Computed values

[r²SCAN+rVV10] orthorhombic Sb3Te (Cmcm, #63): electronic density of states N(EF) with SO coupling = 0.49 per eV per atom